Fr2Na3Br5 (C2/m), (100) surface, 13.2 Å film by DFT-HSE06 => calculated electronic band gap 4.66 eV
Ni3Si4 (nickel silicide) (R-3m) by OFR2 => density of states within about 0.2 eV of the Fermi energy 0.314 states/eV per atom
CaZnPtGe2 (I-4m2), Ti substituting for Ca, 1 in 5 by DFT-PBEsol => substitutional energy 1.94 eV
w-AlN, bromine dopant on a nitrogen site, 1 in 36 by DFT-r2SCAN => lattice parameter along the a axis 3.129 Å, cell length c 5.045 Å, average distance from the dopant site to its 4 nearest neighbors 2.453 Å, relative change in volume per atom 2.809 %
Ti3Ta2NbRu6 (P4mm), Mo substituting for Ta (site 2 of 2), 1 in 4 by SCAN => density of states within about 0.4 eV of the Fermi energy 0.755 states/eV per atom
MgCd2Zn4S7 (magnesium cadmium zinc sulfide) (Cm), neutral sulfur-site vacancy (site 3 of 7), 28-atom cell by DFT-HSE06 => calculated widest band gap in the vicinity of the Fermi level 2.256 eV, calculated ε(lowest unoccupied) − ε(highest occupied) 2.256 eV
Mo3PdSe8 (R-3) by DFT-PBEsol => average volume per atom 19.2 Å³ per atom
NiRhF6 (nickel rhodium fluoride) (R-3), neutral fluorine self-interstitial, 32-atom cell by DFT-r2SCAN => largest displacement magnitude among host-lattice atoms 1.998 Å